α-ThSi2-type LaSi2 (I41/amd) by r2SCAN meta-GGA -> G 42.0 GPa, elastic modulus (E) 108 GPa, ν 0.28, density 4.94 g/cm3, bulk modulus (K) 79.9 GPa, universal elastic anisotropy index 0.12 [experimental value: density = 5 g/cm³ (tetragonal, ThSi2 type)]
F4PdZn (C2/c) by r2SCAN meta-GGA -> G 33.2 GPa, elastic modulus (E) 89.4 GPa, ν 0.34, density 5.55 g/cm3, bulk modulus (K) 93.9 GPa, universal elastic anisotropy index 0.38
MgO8V3 (C2/c) by r2SCAN+U -> G 46.1 GPa, elastic modulus (E) 121 GPa, ν 0.31, density 3.41 g/cm3, bulk modulus (K) 103 GPa, universal elastic anisotropy index 0.53 [experimental value: MgO8V3 (orthorhombic): density = 3.42 g/cm³ (from X-ray cell)]
beta-thulium pyrosilicate by r2SCAN meta-GGA -> G 69.7 GPa, elastic modulus (E) 183 GPa, ν 0.31, density 6.08 g/cm3, bulk modulus (K) 156 GPa, universal elastic anisotropy index 1.2 [experimental value: density = 5.82 g/cm³ (type C (monoclinic), powder, 293 K, pycnometer)]
Cu2MnSSe3Sn (Cm) by r2SCAN meta-GGA -> G 22.6 GPa, elastic modulus (E) 60.7 GPa, ν 0.34, density 5.19 g/cm3, bulk modulus (K) 63.2 GPa, universal elastic anisotropy index 0.94
Mo3Se2Te6W (P-6m2) by r2SCAN+rVV10 -> G 31.7 GPa, elastic modulus (E) 76.2 GPa, ν 0.20, density 7.94 g/cm3, bulk modulus (K) 34.9 GPa, universal elastic anisotropy index 2.4
Sr3Ag2Zn2P4 (P-3m1) by r2SCAN meta-GGA -> G 40.6 GPa, elastic modulus (E) 101 GPa, ν 0.24, density 4.97 g/cm3, bulk modulus (K) 63.5 GPa, universal elastic anisotropy index 0.10
C7H6ClNO4S (P-1) by r2SCAN+rVV10 -> G 7.0 GPa, elastic modulus (E) 18.3 GPa, ν 0.32, density 1.84 g/cm3, bulk modulus (K) 15.3 GPa, universal elastic anisotropy index 5.1
Mo2Zn (P-3m1) by r2SCAN meta-GGA -> G 74.4 GPa, elastic modulus (E) 200 GPa, ν 0.34, density 9.43 g/cm3, bulk modulus (K) 213 GPa, universal elastic anisotropy index 2.3
AgAl5La (P4/mmm) by r2SCAN meta-GGA -> G 43.9 GPa, elastic modulus (E) 109 GPa, ν 0.24, density 4.44 g/cm3, bulk modulus (K) 70.5 GPa, universal elastic anisotropy index 0.25
RhAuSn2 (P-3m1) by r2SCAN meta-GGA -> G 38.7 GPa, elastic modulus (E) 105 GPa, ν 0.35, density 10.8 g/cm3, bulk modulus (K) 118 GPa, universal elastic anisotropy index 1.5
Sc2RhGa2 (C2/m) by r2SCAN meta-GGA -> G 31.4 GPa, elastic modulus (E) 85.5 GPa, ν 0.36, density 6.03 g/cm3, bulk modulus (K) 103 GPa, universal elastic anisotropy index 5.1
La2InSi (Amm2) by r2SCAN meta-GGA -> G 36.3 GPa, elastic modulus (E) 90.3 GPa, ν 0.25, density 5.91 g/cm3, bulk modulus (K) 59.2 GPa, universal elastic anisotropy index 0.43
N4NbScTi2 (P2/m) by r2SCAN meta-GGA -> G 181 GPa, elastic modulus (E) 448 GPa, ν 0.24, density 5.91 g/cm3, bulk modulus (K) 282 GPa, universal elastic anisotropy index 0.18
Ta5Ge3C (P63/mcm) by r2SCAN meta-GGA -> G 115 GPa, elastic modulus (E) 293 GPa, ν 0.27, density 13.9 g/cm3, bulk modulus (K) 215 GPa, universal elastic anisotropy index 0.10
sulfur(II) chloride (SCl2) (P212121) by r2SCAN+rVV10 -> G 6.8 GPa, elastic modulus (E) 17.0 GPa, ν 0.25, density 2.26 g/cm3, bulk modulus (K) 11.4 GPa, universal elastic anisotropy index 0.32
o-MAX AlC2Mo2Ti by r2SCAN meta-GGA -> G 139 GPa, elastic modulus (E) 349 GPa, ν 0.25, density 6.67 g/cm3, bulk modulus (K) 233 GPa, universal elastic anisotropy index 0.07
Al2LaNi4Y2 (C2/m) by r2SCAN meta-GGA -> G 33.2 GPa, elastic modulus (E) 89.1 GPa, ν 0.34, density 6.01 g/cm3, bulk modulus (K) 94.9 GPa, universal elastic anisotropy index 1.0
NiRuScSn (F-43m) by r2SCAN meta-GGA -> G 70.7 GPa, elastic modulus (E) 184 GPa, ν 0.30, density 8.50 g/cm3, bulk modulus (K) 156 GPa, universal elastic anisotropy index 0.29
BaAu6Zn (R-3m) by r2SCAN meta-GGA -> G 17.8 GPa, elastic modulus (E) 50.0 GPa, ν 0.40, density 12.8 g/cm3, bulk modulus (K) 84.7 GPa, universal elastic anisotropy index 2.8
AlLa2Rh2 (Immm) by r2SCAN meta-GGA -> G 19.0 GPa, elastic modulus (E) 53.3 GPa, ν 0.40, density 7.60 g/cm3, bulk modulus (K) 89.7 GPa, universal elastic anisotropy index 1.5
Y2ZnCrO6 (P-1) by r2SCAN+U -> G 54.8 GPa, elastic modulus (E) 148 GPa, ν 0.35, density 5.81 g/cm3, bulk modulus (K) 160 GPa, universal elastic anisotropy index 1.9
CoFe2 (Cmmm) by r2SCAN meta-GGA -> G 107 GPa, elastic modulus (E) 271 GPa, ν 0.27, density 8.25 g/cm3, bulk modulus (K) 197 GPa, universal elastic anisotropy index 0.46
BaRhSn (C2/m) by r2SCAN meta-GGA -> G 20.6 GPa, elastic modulus (E) 51.4 GPa, ν 0.25, density 6.96 g/cm3, bulk modulus (K) 32.4 GPa, universal elastic anisotropy index 1.6
Al6O11Sr2 (Pnnm) by r2SCAN meta-GGA -> G 70.8 GPa, elastic modulus (E) 178 GPa, ν 0.26, density 3.79 g/cm3, bulk modulus (K) 121 GPa, universal elastic anisotropy index 0.31
FeRu4ZnGa2 (P4/mmm) by r2SCAN meta-GGA -> G 105 GPa, elastic modulus (E) 272 GPa, ν 0.30, density 10.4 g/cm3, bulk modulus (K) 226 GPa, universal elastic anisotropy index 0.76
Ba2P (P-3m1) by r2SCAN+rVV10 -> G 4.5 GPa, elastic modulus (E) 12.3 GPa, ν 0.35, density 3.37 g/cm3, bulk modulus (K) 13.4 GPa, universal elastic anisotropy index 18
Al6Ni6Sc (Immm) by r2SCAN meta-GGA -> G 90.0 GPa, elastic modulus (E) 227 GPa, ν 0.26, density 5.51 g/cm3, bulk modulus (K) 157 GPa, universal elastic anisotropy index 0.44
Au2BaGa5 (C2/m) by r2SCAN meta-GGA -> G 26.4 GPa, elastic modulus (E) 70.1 GPa, ν 0.33, density 8.76 g/cm3, bulk modulus (K) 65.8 GPa, universal elastic anisotropy index 1.2
CaCuRuSi2 (I-4m2) by r2SCAN meta-GGA -> G 63.9 GPa, elastic modulus (E) 162 GPa, ν 0.27, density 5.31 g/cm3, bulk modulus (K) 116 GPa, universal elastic anisotropy index 0.21
Co2RhS4 (Imma) by r2SCAN meta-GGA -> G 57.4 GPa, elastic modulus (E) 146 GPa, ν 0.27, density 5.16 g/cm3, bulk modulus (K) 106 GPa, universal elastic anisotropy index 0.02
GdVO3 (P-1) by r2SCAN+U -> G 58.5 GPa, elastic modulus (E) 157 GPa, ν 0.34, density 6.78 g/cm3, bulk modulus (K) 159 GPa, universal elastic anisotropy index 0.65 [experimental value: GdVO3 (perovskite, Pnma): density = 7.41 g/cm³ (from unit-cell volume)]